Simulation summary

Task: estimate the DFT-r2SCAN result for Pt migration by the vacancy mechanism in ScAl (space group Pm-3m) (on Al's site, paired with a vacancy of Al) (remark: not checked against measurements; the whole cell distorts, so it may depend on the cell's size; an upper bound; activation energies built on it missed their lab check).
Answer: migration barrier (in all three dimensions) 2.85 eV and top of the highest hop in which the guest moves (above the lowest guest-vacancy pair) 2.35 eV

Task: estimate the DFT-HSE06 result for a Hf atom (bonded to 5 O at 1.96 to 2.25 Å; 2.1 Å from the defect's centre; 0.8 Å into the amorphous SiO2 from the SiO2/Hf0.5Zr0.5O2 interface nearest the channel's lower face) at an O vacancy (charge +1; spin moment 1 μB; 0.1 Å into the amorphous SiO2 from the SiO2/Hf0.5Zr0.5O2 interface nearest the channel's lower face) in a stack of Si(001)/SiO2/Hf0.5Zr0.5O2 stack (remark: one small model of the interface).
Answer: intrinsic-atomic-orbital (IAO) charge of Hf (ground state) 1.41 e

Task: estimate the RPBE on r2SCAN geometries result for a manganese substitutional on boron (Mn_B) in ZrB2 (space group P6/mmm, no. 191) (remark: not checked against measurements; may not be converged with the cell's size).
Answer: solution energy (against bulk Mn and bulk B) 4.66 eV

Q: What does harmonic transition-state theory on optB88-vdW//rev-vdW-DF2 give for the bond scission step SiH2I2* → SiH2I* + I* on the Ni/Si-terminated (111) facet of NiSi at an initial coverage of 6.9 Cl* per nm² (1.16 nm² cell) (remark: the same calculation in rev-vdW-DF2 missed its lab check on clean surfaces' barriers; the barrier may be too low, as DFT didn't follow the whole path)?
A: The log10 of the backward rate constant in s⁻¹ (300 °C, per site at unit coverages) is -0.4 and the log10 of the reaction probability per collision from the gas (300 °C, if the layer doesn't block it) is -11.7.

Task: estimate the optB88-vdW//rev-vdW-DF2 result for the reaction Ir(C2H4)2(Cp)* → Ir(C2H4)(Cp)* + C2H4* on Ir(111) precovered with 1.2 (Cp) per nm² (1.61 nm² cell) (remark: the same calculation in rev-vdW-DF2 missed its lab check on clean surfaces' barriers; no saddle was found on the path).
Answer: energy of the proposed path's top above the adsorbed reactant 1.58 eV and energy of the proposed path's top relative to the gas-phase reactant 0.54 eV

Q: What does LAK on r2SCAN geometries give for Zn2SnO4 (P4122) containing 7.7×10²⁰ cm⁻³ substitutional Zr on Zn sites (3.12% site fraction) (periodic array of neutral dopants, site beside 6 O, at the undoped r2SCAN lattice, site symmetry 2, no spin-orbit coupling) (remark: not checked against measurements; another form is close in energy, and other methods may prefer it)?
A: The Fermi level above the conduction band edge (undoped host with as many electrons in rigid bands) is 1.361 eV and the density of states at the Fermi level (undoped host with as many electrons in rigid bands) is 2.2e+21 per eV per cm³.

Q: What does PBEsol on HSE06 geometries give for Ca on Zr's site next to Ta on Zr's site in monoclinic ZrO2 (space group P21/c) (charge -2, spin 1/2, about C1 symmetry, nucleus: Ta with 7 O at 1.97 to 2.25 Å, part of the defect and with the most spin) (remark: transition-metal guests' couplings missed their lab check; the orbital term is left out, and may be large; the isotropic part lacks core polarization)?
A: The axial ¹⁸¹Ta hyperfine coupling b (A∥ = a + 2b) is -51.2 MHz.

Q: What does r2SCAN+rVV10 give for the band of the antisymmetric Zn-O stretch of O bonded to Hf and two Zn (one mode per cell) at the reacting site before the step O-HfCl3* + H2O → O-HfCl2(OH)* + HCl (earlier: HfCl4 binds at O-H and loses Cl as HCl) on a-InGaZnO4 with 6.9 surface OH sites per nm² (1.2 nm² cell) (remark: such values missed their lab check in r2SCAN+rVV10; one small patch, and a learned potential made the glass; other bonds also changed, which the equation doesn't show)?
A: The harmonic wavenumber is 465 cm-1 and the harmonic wavenumber with D in place of H is 464 cm-1.

Q: What does LDA on PBEsol geometries give for randomly placed Nb vacancies in Nb3Al (space group Pm-3n) (6.2 per 100 lattice sites, or 8% of the Nb sites)?
A: The density of states at the Fermi level is 1.1 states/(eV atom).

Task: estimate the HSE06 ΔSCF on r2SCAN+rVV10 geometries result for a C atom (bonded to 3 H and C) of intact adsorbed acetic acid on amorphous HfO2 with 6.7 F per nm² (coverage 0.84 per nm²) (remark: its lab check passed, but had no case like this; one small patch, and a learned potential made the glass; the surface is metastable, as it has a lower form; at best metastable, as a reacted form is lower; a bond of the surface opens).
Answer: core-level C 1s binding energy (from the vacuum level of the adsorbate-free surface, calibrated to one measured line) 291.65 eV

Q: What does ωB97X-D3(BJ) give for an intermediate in the gas-phase addition of BCl3 to MoOCl3 to form Mo(BCl2O)Cl4 (doublet, with both the old and the new bonds)?
A: The B-Cl distance (bond that the reaction breaks) is 1.99 Å, the B-Cl Mayer bond order (bond that the reaction breaks) is 0.70, the Mo-Cl distance (bond that the reaction forms) is 2.52 Å, the Mo-Cl Mayer bond order (bond that the reaction forms) is 0.62, the B-O distance (bond that the reaction forms) is 1.52 Å and the B-O Mayer bond order (bond that the reaction forms) is 0.79.

Q: What does transition-state theory on rev-vdW-DF2//r2SCAN+rVV10 give for the reaction O-H* + O-ZnCl* → (O)2Zn* + HCl (later ligand exchange; following O-H* + ZnCl2 → O-ZnCl* + HCl; the grafted Zn is bonded to one O and one OH of the surface) on ZnO(0001) (wurtzite, hydroxylated, 5.6 bridging OH per nm²) (1.08 nm² cell) (remark: r2SCAN+rVV10 missed its lab check on barriers; the polar slab has an unscreened field; the products lie above the transition state; the saddle may be that of another motion)?
A: The log10 of the rate constant of crossing the barrier in s⁻¹ (100 °C) is -16.7, the log10 of the rate constant of crossing the barrier in s⁻¹ (200 °C) is -10.2, the log10 of the rate constant of crossing the barrier in s⁻¹ (300 °C) is -6.0 and the log10 of the rate constant of crossing the barrier in s⁻¹ (400 °C) is -3.0.